fcc Rh Σ7 (321)[1̄11] symmetrical tilt boundary containing Ru, one solute per 0.81 nm² of boundary area | GGA-PBEsol (remark: the same calculation in r2SCAN missed its lab check) | impurity segregation energy from substitutional solution in bulk rhodium, energetically most favourable site (negative if bound): -0.03 eV
Ti at the Rh(111)/TiN(001) coincidence interface, substitutional at the most loosely packed Rh site, 1.00 nm² per solute, 16:11 supercell matching, rotation 4.3°, in-plane strain in TiN of 2.4% and -0.8% | r²SCAN (remark: not checked against measurements; an idealized interface, with no sites tried inside the TiN) | solute binding energy relative to a substitutional site in bulk Rh, negative if bound: -0.05 eV